{"compound": "bilayer PtSe2 with parallel AbC AbC stacking", "system": "sites lettered from the bottom, anions in capitals", "method": "optB86b-vdW", "remark": "not checked against measurements", "in-plane rigid-layer mode frequency [cm-1]": 25.6, "out-of-plane rigid-layer mode frequency [cm-1]": 25.7}
{"compound": "bilayer of α-In2Se3 (fourfold side up) on α-In2Se3 (fourfold side down) in AbBcA CaBbC stacking", "system": "sites lettered from the bottom, anions in capitals", "method": "optB86b-vdW", "remark": "not checked against measurements", "in-plane rigid-layer mode frequency [cm-1]": 11.4, "out-of-plane rigid-layer mode frequency [cm-1]": 22.5}
{"compound": "antiparallel bilayer of WS2 in AbA BaB stacking", "system": "sites lettered from the bottom, anions in capitals", "method": "optB86b-vdW", "remark": "not checked against measurements", "in-plane rigid-layer mode frequency [cm-1]": 17.5, "out-of-plane rigid-layer mode frequency [cm-1]": 30.5}
{"compound": "antiparallel bilayer of WSi2N4 in AbBcBbA CbBaBbC stacking", "system": "sites lettered from the bottom, anions in capitals", "method": "optB86b-vdW", "remark": "not checked against measurements", "in-plane rigid-layer mode frequency [cm-1]": 7.9, "out-of-plane rigid-layer mode frequency [cm-1]": 25.8}
{"compound": "bilayer of WSSe (Se-W-S from the bottom) on WSSe (S-W-Se from the bottom) in AbA BaB stacking", "system": "sites lettered from the bottom, anions in capitals", "method": "rev-vdW-DF2", "remark": "not checked against measurements", "in-plane rigid-layer mode frequency [cm-1]": 17.3, "out-of-plane rigid-layer mode frequency [cm-1]": 28.3}
{"compound": "antiparallel bilayer of MoSe2 in AbA CbC stacking", "system": "sites lettered from the bottom, anions in capitals", "method": "rev-vdW-DF2", "remark": "not checked against measurements", "in-plane rigid-layer mode frequency [cm-1]": 12.8, "out-of-plane rigid-layer mode frequency [cm-1]": 27.1}